Within transition-state theory on RPBE with r2SCAN+rVV10's prefactor, a lone Au adatom on 1.5% biaxially compressed Al(111) (remark: not checked against measurements; the prefactor is assumed, and may be tenfold off) is found to have a rate constant kex(25 °C) per path for exchange with a surface atom of 30 s⁻¹, a rate constant kex(100 °C) per path for exchange with a surface atom of 4100 s⁻¹, a rate constant kex(250 °C) per path for exchange with a surface atom of 1.1e+06 s⁻¹ and a rate constant kex(400 °C) per path for exchange with a surface atom of 2.6e+07 s⁻¹.